{"compound": "PdGa3(100) surface", "space_group": "Cmcm, No. 63", "system": "8.5 Å film", "method": "GGA-PBEsol", "E_vac − EF [eV]": 4.1}
{"compound": "WPtNi(110) surface", "space_group": "I4mm, No. 107", "system": "9.6 Å film", "method": "vdW-DF3-opt2", "E_vac − EF [eV]": 5.1}
{"compound": "ZrVS2Se2", "space_group": "P2/m, No. 10", "system": "sheet, 1 layer", "method": "r²SCAN+D3(BJ)", "E_vac − EF [eV]": 6.0}
{"compound": "V8W", "space_group": "I4/mmm", "system": "(101) surface, 11.3 Å film", "method": "r²SCAN", "E_vac − EF [eV]": 3.9}
{"compound": "BaZn2Al(11-20) surface", "space_group": "R3m, No. 160", "system": "8.7 Å film", "method": "rMS-RPBEl", "E_vac − EF [eV]": 2.6}
{"compound": "ZrMoN(100) surface", "space_group": "P4/nmm, No. 129", "system": "11.2 Å film", "method": "HSE06", "E_vac − EF [eV]": 3.1}
{"compound": "TiPdIn", "space_group": "P-62m", "system": "(10-10) surface, 17.6 Å film", "method": "r²SCAN", "remark": "doubtful", "E_vac − EF [eV]": 4.3}
{"compound": "ZrMnRh2(110) surface", "space_group": "Fm-3m, No. 225", "system": "6.6 Å film", "method": "r²SCAN", "E_vac − EF [eV]": 4.4}
{"compound": "MnAg3S4(100) surface", "space_group": "I-42m, No. 121", "system": "11.2 Å film", "method": "LDA", "E_vac − EF [eV]": 5.5}
{"compound": "YPdZn", "space_group": "P-62m", "system": "(10-10) surface, 18.7 Å film", "method": "r²SCAN+D3(BJ)", "E_vac − EF [eV]": 3.2}
{"compound": "ZrNiGe(100) surface", "space_group": "Pnma, No. 62", "system": "9.8 Å film", "method": "LDA", "E_vac − EF [eV]": 4.6}
{"compound": "Hf2TaNi(110) surface", "space_group": "P4/mmm, No. 123", "system": "11.0 Å film", "method": "LDA", "E_vac − EF [eV]": 3.7}
{"compound": "BaPt2Zn4", "system": "(100) film, about 8 Å thick (on the ordered crystal's own axes), with Cd for the outermost Zn", "method": "GAM", "E_vac − EF [eV]": 3.7}
{"compound": "Zr6Ga2Al", "system": "(10-10) film, about 13 Å thick (on the ordered crystal's own axes), with In for the outermost Ga", "method": "GGA-PBEsol", "E_vac − EF [eV]": 4.0}
{"compound": "V4Cr2Mn3(10-11) surface", "space_group": "P-3m1, No. 164", "system": "12.6 Å film", "method": "WC", "E_vac − EF [eV]": 3.4}
{"compound": "Ir3PtAl4(110) surface", "space_group": "P4/mmm, No. 123", "system": "4.1 Å film", "method": "r²SCAN+SOC", "E_vac − EF [eV]": 5.0}
{"compound": "RbPdF6", "system": "(11-20) film, about 8 Å thick (on the ordered crystal's own axes)", "method": "GAM", "E_vac − EF [eV]": 8.9}
{"compound": "Ir4Al", "space_group": "I4/m", "system": "(001) surface, 9.6 Å film", "method": "r²SCAN+SOC", "E_vac − EF [eV]": 5.3}
{"compound": "ScSbSe(110) surface", "space_group": "P4/nmm, No. 129", "system": "8.0 Å film", "method": "HISS", "remark": "doubtful", "E_vac − EF [eV]": 3.8}
{"compound": "SrMgPt2Sn(100) surface", "space_group": "I-4m2, No. 119", "system": "6.5 Å film", "method": "TM", "E_vac − EF [eV]": 3.6}
{"compound": "Hf3TaNi2(110) surface", "space_group": "Fmm2, No. 42", "system": "4.4 Å film", "method": "GGA-PBEsol", "E_vac − EF [eV]": 3.9}
{"compound": "CaPd4In2", "system": "(100) film, about 8 Å thick (on the ordered crystal's own axes), with Ga for the outermost In", "method": "GGA-PBEsol", "E_vac − EF [eV]": 4.4}
{"compound": "Ni3Sn4(0001) surface", "space_group": "R-3m, No. 166", "system": "8.7 Å film", "method": "GGA-PBEsol", "E_vac − EF [eV]": 3.9}
{"compound": "Y3AgZn2(101) surface", "space_group": "P4/mmm, No. 123", "system": "10.1 Å film", "method": "r²SCAN+SOC", "E_vac − EF [eV]": 3.4}